MgCu2Se2, (11-20) film, about 8 Å thick (on the ordered crystal's own axes), with Te for the outermost Se by mBEEF => valence band maximum below the vacuum level 4.70 eV
Rb2SiF6 (rubidium fluorosilicate) (Fm-3m, #225), (1 1 0) surface, 11.9 Å thick film by PBEsol => valence band maximum below the vacuum level 8.09 eV
ZrSn2S5Se (Cm, #8), free-standing 2D crystal, 2 monolayers by HISS => valence band maximum below the vacuum level 7.16 eV
NH4At (P-43m, #215), (1 1 0) surface, 6.2 Å thick film by LDA => valence band maximum below the vacuum level 5.14 eV
CdZn2S2Te (P3m1), (11-20) surface, 8.1 Å film by r2SCAN => valence band maximum below the vacuum level 5.75 eV
baddeleyite-type scandium oxyfluoride, (0 1 0) surface, 5.1 Å thick film by PBEsol => valence band maximum below the vacuum level 3.86 eV
Tl2TiO3 (Pnma, #62), (1 0 0) surface, 12.6 Å thick film by PBEsol => valence band maximum below the vacuum level 5.38 eV
Cu2O (copper(I) oxide) (P4_32_12, #96), (1 0 1) surface, 10.5 Å thick film by BEEF-vdW (remark: doubtful: the cells may differ in a second way, such as a distortion that only some of them made, so their differences needn't come from the stated change) => valence band maximum below the vacuum level 5.23 eV [measured: Cu2O (Pn-3m): ionisation energy 5.4 eV]
Zn2SeTe (I-42d, #122), (1 1 0) surface, 18.6 Å thick film by N12-SX => valence band maximum below the vacuum level 5.77 eV
Cs2HgSnTe4 (I-42m, #121), (1 0 0) surface, 9.0 Å thick film by LDA => valence band maximum below the vacuum level 5.25 eV
ScGeTaO6 (P42nm), (100) surface, 4.6 Å film by r2SCAN => valence band maximum below the vacuum level 8.11 eV
Zr2Sn2S7Se (Pm), sheet, 2 layers by r2SCAN+D3(BJ) (remark: doubtful) => valence band maximum below the vacuum level 6.77 eV
Pb7S2Se2Te3 (P-1), (100) surface, 8.9 Å film by PBEsol => valence band maximum below the vacuum level 4.60 eV
Li4IrO4 (I4/m, #87), (1 1 0) surface, 10.1 Å thick film by r2SCAN (remark: not the ground state) => valence band maximum below the vacuum level 4.49 eV
Zn2CdTe3 (Cmc2_1, #36), (1 0 0) surface, 13.1 Å thick film by HISS => valence band maximum below the vacuum level 6.14 eV
ZrNCl (zirconium nitride chloride), free-standing 2D crystal by MS1 => valence band maximum below the vacuum level 6.67 eV
BiScTe3 (R3m, #160), free-standing 2D crystal, 1-layer by LDA (remark: doubtful) => valence band maximum below the vacuum level 5.33 eV
GeSe (germanium monoselenide), Al-for-Ge substitution in a sheet, dopant: Al, 3.7% by r2SCAN+rVV10 (remark: doubtful) => valence band maximum below the vacuum level 4.96 eV
GaBiTe2 (R-3m), (10-10) surface, 7.6 Å film by HISS => valence band maximum below the vacuum level 4.99 eV
HfZrS2Se2 (P2_1/m, #11), free-standing 2D crystal, 1-layer by r2SCAN+D3(BJ)-ATM => valence band maximum below the vacuum level 6.23 eV
Y2Ge3N4O3, (100) slab, ≈8-Å-thick layer with the outermost N substituted by Sb, indices in the ordered crystal's lattice basis by LDA => valence band maximum below the vacuum level 4.06 eV
RbNaMgO2 (C2/c, #15), (0 0 1) surface, 6.9 Å thick film by r2SCAN+D3(BJ) => valence band maximum below the vacuum level 3.72 eV
Ca3InN3 (Cmcm, #63), (0 0 1) surface, 5.0 Å thick film by vdW-DF-C09 => valence band maximum below the vacuum level 3.27 eV
In2Ga3As2Sb3 (Imm2, #44), (1 0 0) surface, 8.6 Å thick film by PBEsol => valence band maximum below the vacuum level 4.55 eV